First-principles data

* Hf4ZrS8Te2 [P3m1]: HSE06+D3(BJ) density of states within about 0.4 eV of the Fermi energy 0.171 states/eV per atom